HSE06-D3(BJ)//r2SCAN+rVV10 predicts that the reaction Hf(MeCp)2Me(OMe) → Hf(MeCp)2(OMe)* + Me* (with one of the surface's OH pulled off it and onto the Hf in the product's settled form, so that the unit has no bond to the surface; Hf(MeCp)2Me(OMe) = methoxo(methyl)bis(methylcyclopentadienyl)hafnium) on amorphous InGaZnO4 with 6.9 OH per nm² (1.16 nm² cell) (remark: r2SCAN+rVV10 missed its lab check on barriers; one patch of a glass that a learned potential made; the slab has a lower form) has an activation barrier (from the adsorbed state) of 0.64 eV and a transition-state energy (relative to the separated reactants) of -1.02 eV.
rev-vdW-DF2//r2SCAN+rVV10 predicts that the reaction pyridine → C5H4N* + H* (by C-H scission, with the H going to the surface's N) on bare cubic TaN(100), distorted (1.54 nm² cell) (remark: r2SCAN+rVV10 missed its lab check on barriers; a structure isn't fully relaxed; its electronic state is in doubt; the ideal slab's distortion is peculiar to this cell) has an activation barrier (from the adsorbed state) of 1.76 eV and a transition-state energy (relative to the separated reactants) of -0.46 eV.
rev-vdW-DF2//r2SCAN+rVV10 predicts that the reaction C7H5O2* + H* → PhCOOH at a full inhibitor layer of benzoic acid (bound by PhCOOH + OH* → C7H5O2* + H2O; 5.0 per nm²) on amorphous HfO2 surface bearing 6.7 OH groups per nm² (1.19 nm² cell) (remark: r2SCAN+rVV10 missed its lab check on layers' densities and losses; one patch of a glass that a learned potential made) has an activation barrier of 0.78 eV, a reaction energy (to the adsorbed products) of 0.56 eV, a reaction energy (to the separated products) of 1.46 eV and a desorption energy of the gaseous product of 0.89 eV.
optB88-vdW//r2SCAN+rVV10 gives the reaction O-H* + Hf(OiPr)4 → O-Hf(OiPr)3* + iPrOH (Hf(OiPr)4 = tetraisopropoxohafnium) on amorphous Al2O3 surface bearing 7.2 OH groups per nm² (2.22 nm² cell) (remark: r2SCAN+rVV10 missed its lab check on barriers; a lower path may exist; includes a surface proton's move; one patch of a glass that a learned potential made; the slab has a lower form) an activation barrier (from the adsorbed state) of 0.38 eV.
optB88-vdW//r2SCAN+rVV10 gives the reaction Ru(PhEt)(Et-chd) → Ru(PhEt)* + Et-chd (Ru(PhEt)(Et-chd) = (1-ethyl-1,4-cyclohexadiene)(ethylbenzene)ruthenium) on amorphous Si3N4 with 4.3 F and 4.3 NH per nm² (1.16 nm² cell) (remark: r2SCAN+rVV10 missed its lab check on barriers; a higher saddle may lie on the way; a lower path may exist; an approximate top, which may be no true saddle; crowded by its periodic images; its edge-sharing tetrahedra may be unusually reactive; one patch of a glass that a learned potential made; the slab has a lower form) an activation barrier (from the adsorbed state) of 1.95 eV.
optB88-vdW//r2SCAN+rVV10 predicts that the reaction 2 PC6H6O3* → PC6H6O2* + PC6H5O3* + HO* at a full inhibitor layer of phenylphosphonic acid (bound by PhPO3H2 → PC6H6O3* + ½ H2; 4.7 per nm²) on bare Cu(111) surface (1.48 nm² cell) (remark: r2SCAN+rVV10 missed its lab check on layers' densities and losses) has an activation barrier of 2.65 eV.
rev-vdW-DF2//r2SCAN+rVV10 predicts that the reaction O-H* + Ru(cymene)(chd) → O-Ru(cymene)(chd·H)* (Ru(cymene)(chd) = (1,3-cyclohexadiene)(p-cymene)ruthenium) on TiN(111), with a full layer of O in the places of the next N, and H on one O in three (0.93 nm² cell) (remark: r2SCAN+rVV10 missed its lab check on barriers; a higher saddle may lie on the way; crowded by its periodic images) has an activation barrier (from the adsorbed state) of 1.32 eV and a transition-state energy (relative to the separated reactants) of 0.14 eV.
optB88-vdW//r2SCAN+rVV10 predicts that the reaction Zr(NMe2)4 → C8H23N4Zr* + H* (by C-H scission; Zr(NMe2)4 = tetrakis(dimethylamido)zirconium) at a full inhibitor layer of aniline (bound by aniline → C6H6N* + ½ H2; 2.7 per nm²), less one molecule per cell, on bare W(110) (1.48 nm² cell) (remark: not checked against measurements; its electronic state is in doubt) has an activation barrier (from the adsorbed state) of 0.72 eV.
ωB97M-V//r2SCAN+rVV10 gives the reaction F* + Hf(MeCp)2Me(OMe) → Me* + Hf(MeCp)2F(OMe) (Hf(MeCp)2Me(OMe) = methoxo(methyl)bis(methylcyclopentadienyl)hafnium) on F-terminated amorphous SiO2 (4.1 F nm⁻²) (1.45 nm² cell) (remark: r2SCAN+rVV10 missed its lab check on barriers; a lower path may exist; one patch of a glass that a learned potential made; the adsorbed molecule has a nearly broken bond; the slab has a lower form) an activation barrier (from the adsorbed state) of 1.30 eV.
rev-vdW-DF2//r2SCAN+rVV10 predicts that the reaction RuCpEt(CO)2 → C9H9O2Ru* + H* (by C-H scission; RuCpEt(CO)2 = dicarbonyl(cyclopentadienyl)(ethyl)ruthenium) on bare Co(0001) surface (0.84 nm² cell) (remark: r2SCAN+rVV10 missed its lab check on barriers) has an activation barrier (from the adsorbed state) of 0.27 eV and a transition-state energy (relative to the separated reactants) of -1.73 eV.
rev-vdW-DF2//r2SCAN+rVV10 predicts that the reaction Mo(CO)3(cht·H)* + H2 → MoH(CO)3* + cht·H2 on amorphous WO3 with 4.1 OH per nm² (a model of tungsten's native oxide), carrying the product of O-H* + Mo(cht)(CO)3 → O-Mo(CO)3(cht·H)* (1.46 nm² cell) (remark: not checked against measurements; a higher saddle may lie on the way; one patch of a glass that a learned potential made; the precursor's own reaction is doubtful) has an activation barrier (from the adsorbed state) of 1.23 eV and a transition-state energy (relative to the separated reactants) of 1.12 eV.
r2SCAN+rVV10 gives the reaction [C4H9S]* + Ru(EtCp)2 → EtCp* + [C4H9S]Ru(EtCp) (Ru(EtCp)2 = bis(ethylcyclopentadienyl)ruthenium) at a full inhibitor layer of butanethiol (bound by BuSH + NH2* → C4H9S* + NH3; 3.4 per nm²), less one molecule per cell, on Si(100)-(2×1) with one Si–NH2 and one Si–H per dimer and all Si–NH2 sites along the same edge of the row (1.18 nm² cell) (remark: not checked against measurements; a higher saddle may lie on the way; crowded by its periodic images; from a constrained structure, not a true saddle) an activation barrier (from the adsorbed state) of 3.80 eV.
optB88-vdW//r2SCAN+rVV10 predicts that the reaction C4H9S* → C4H8 + SH* at a full inhibitor layer of butanethiol (bound by BuSH → C4H9S* + H*; 4.4 per nm²) on pristine NiSi(010) in the Pnma setting, where b is the smallest lattice parameter (1.13 nm² cell) (remark: r2SCAN+rVV10 missed its lab check on layers' densities and losses; the slab has a lower form) has an activation barrier of 1.37 eV, a reaction energy (to the adsorbed products) of 0.88 eV, a reaction energy (to the separated products) of 1.57 eV and a desorption energy of the gaseous product of 0.69 eV.
RPBE//r2SCAN+rVV10 predicts that the reaction C7H5O* + H2 → benzaldehyde + H* at a full inhibitor layer of benzaldehyde (bound by benzaldehyde → C7H5O* + ½ H2; 2.5 per nm²) on bare Ru(0001) surface (1.57 nm² cell) (remark: r2SCAN+rVV10 missed its lab check on layers' densities and losses; includes a rearrangement of the surface) has an activation barrier (from the adsorbed state) of 0.10 eV.
rev-vdW-DF2//r2SCAN+rVV10 predicts that the reaction Ru(Et-chd)* + H2 → Ru(H2)* + Et-chd (with the co-reactant's H-H bond parted) on amorphous Ta2O5 with 4.7 OH per nm², carrying the product of Ru(PhEt)(Et-chd) → RuC8H12* + C8H10* (and then C8H10 leaves to the gas) (1.27 nm² cell) (remark: not checked against measurements; a barrierless path may exist; a higher saddle may lie on the way; a lower path may exist; includes a rearrangement of the surface; one patch of a glass that a learned potential made; the precursor's own reaction is doubtful; the slab has a lower form) has an activation barrier (from the adsorbed state) of 1.47 eV.
optB88-vdW//r2SCAN+rVV10 gives the reaction Mo(PhEt)2 → C16H19Mo* + H* (by C-H scission; Mo(PhEt)2 = bis(ethylbenzene)molybdenum) on wurtzite CoO(0001) with 5.7 bridging OH per nm² (a model of native cobalt oxide) (1.40 nm² cell) (remark: r2SCAN+rVV10 missed its lab check on barriers; a lower path may exist; a spin crossing wasn't calculated; a structure isn't fully relaxed; this method nearly closes the oxide's gap) an activation barrier (from the adsorbed state) of 1.62 eV and a transition-state energy (relative to the separated reactants) of 0.39 eV.
rev-vdW-DF2//r2SCAN+rVV10 gives the reaction RuCpEt(CO)2 → Ru(C5H5)(CO)2* + Et* (RuCpEt(CO)2 = dicarbonyl(cyclopentadienyl)(ethyl)ruthenium) on disordered RuO2/Ru(0001) with 3.8 OH nm⁻², a stand-in for ruthenium's native oxide (1.57 nm² cell) (remark: r2SCAN+rVV10 missed its lab check on barriers; its electronic state is in doubt; one patch of a glass that a learned potential made) an activation barrier (from the adsorbed state) of 0.82 eV and a transition-state energy (relative to the separated reactants) of 0.01 eV.
optB88-vdW//r2SCAN+rVV10 gives the reaction Ge-H* + MoO2Cl2 → Ge-MoO2Cl* + HCl on Ge(100)-2×1:H, with a single H on every dimer atom (1.28 nm² cell) (remark: r2SCAN+rVV10 missed its lab check on barriers) an activation barrier (from the adsorbed state) of 1.11 eV and a transition-state energy (relative to the separated reactants) of 0.58 eV.
rev-vdW-DF2//r2SCAN+rVV10 predicts that the reaction C3H9Si* + H2 → C3H10Si + H* at a full inhibitor layer of (diethylamino)trimethylsilane (bound by SiMe3(NEt2) → C4H10N* + SiC3H9*; 1.3 per nm²) on bare Mo(110) surface (1.54 nm² cell) (remark: r2SCAN+rVV10 missed its lab check on layers' densities and losses; a barrierless path may exist; a lower path may exist; the saddle may be that of another motion) has an activation barrier (from the adsorbed state) of 0.70 eV and a transition-state energy (relative to the separated reactants) of 0.56 eV.
HSE06-D3(BJ)//r2SCAN+rVV10 predicts that the reaction Hf(MeCp)2Me2 → HfC13H17* + CH3* (Hf(MeCp)2Me2 = dimethylbis(methylcyclopentadienyl)hafnium) on amorphous MoO3 with an OH density of 4.1 nm⁻², as a model of native Mo oxide (1.46 nm² cell) (remark: r2SCAN+rVV10 missed its lab check on barriers; a higher saddle may lie on the way; a spin crossing wasn't calculated; its electronic state is in doubt; one patch of a glass that a learned potential made; the path was followed in a higher electronic state) has an activation barrier (from the adsorbed state) of 0.43 eV and a transition-state energy (relative to the separated reactants) of -0.52 eV.